Computed values

Co2 Ga2 Sn1 in P-3m1
functional: DFT-r2SCAN
shear modulus μ: 64.0 GPa
Young's modulus E: 164 GPa
ν: 0.28
calculated density: 8.39 g/cm^3
bulk modulus B: 125 GPa
universal anisotropic index: 0.33

MnCuAu4 in C2/m
functional: DFT-r2SCAN
shear modulus μ: 25.1 GPa
Young's modulus E: 71.0 GPa
ν: 0.42
calculated density: 15.5 g/cm^3
bulk modulus B: 141 GPa
universal anisotropic index: 5.6

Co1 F5 Sr1 in C2/c
functional: r2SCAN+U
shear modulus μ: 23.4 GPa
Young's modulus E: 62.5 GPa
ν: 0.34
calculated density: 3.63 g/cm^3
bulk modulus B: 62.6 GPa
universal anisotropic index: 6.9

Al1 O24 P6 Ta3 in R3
functional: DFT-r2SCAN
shear modulus μ: 49.0 GPa
Young's modulus E: 125 GPa
ν: 0.27
calculated density: 4.03 g/cm^3
bulk modulus B: 81.2 GPa
universal anisotropic index: 1.9